Computed values

Crystal & Symmetry & Method & Remark & Result \\
\hline
orthorhombic Ba$_{3}$BiFe$_{2}$O$_{9}$ & Pnnm & r2SCAN+U & - & average volume per atom 14.1 Å^3/atom \\
orthorhombic BO$_{4}$Sb & Cmcm & DFT-r2SCAN & - & net magnetization 0.00 μB per atom \\
monoclinic Ba$_{2}$CoO$_{6}$Si & P2$_{1}$ & r2SCAN+U & - & average volume per atom 16.5 Å^3/atom \\
cubic F$_{3}$KMn & - & r2SCAN+U & - & net magnetization 0.00 μB per atom \\
Li5Fe3O8 & R-3m & r2SCAN+U & - & calculated E$_{g}$ 0.00 eV \\
PdSeS & P21/c & r2SCAN+rVV10 & - & calculated density 5.82 g cm⁻³; decomposition energy ΔE$_{d}$ (compound minus competing phases) 22 meV atom⁻¹; cohesive energy 3.72 eV atom⁻¹ \\
rhombohedral F$_{7}$Li$_{3}$Ni$_{3}$O & R3m & r2SCAN+U & - & maximum local moment m$_{max}$ 1.69 μ_B; μ_0M_s 0.00 T; energy by which FM order is favored over the best competing order -1 meV per magnetic atom \\
NaCo3O6 & Cmcm & DFT-r2SCAN & - & net magnetization 0.00 μB per atom \\
TlCuCoS2 & Cc & DFT-r2SCAN & - & average volume per atom 20.7 Å^3/atom \\
CsLuSnS4 & C2/m & r2SCAN+rVV10 & - & modulus of rigidity (G) 14 GPa; Young's modulus 36 GPa \\
rhombohedral F$_{6}$FePt & R$\bar{3}$ & r2SCAN+U & the magnetic order is undecided & maximum local moment m$_{max}$ 3.51 μ_B; μ_0M_s 0.46 T; energy by which FM order is favored over the best competing order 0.0 meV per magnetic atom \\
Cs2CuP & Cmcm & DFT-PBE & - & heat of formation -0.29 eV atom⁻¹ \\
BaPt(CN)4 & Immm & DFT-HSE06 & - & calculated minimum direct energy gap 4.63 eV \\
tetragonal Ir$_{2}$LaMgSi & P4/nmm & DFT-PBE & - & net magnetization 0.00 μB per atom \\
trigonal CMo$_{2}$ & P$\bar{3}$m1 & DFT-PBE & - & average volume per atom 12.6 Å^3/atom \\
orthorhombic BrClMn & P2$_{1}$2$_{1}$2$_{1}$ & a study of an altermagnet's splitting in HSE06 (with r2SCAN+U+rVV10's k-mesh correction) & from a coarse k-mesh & average altermagnetic splitting ⟨ΔE⟩ from HSE06 0.057 eV \\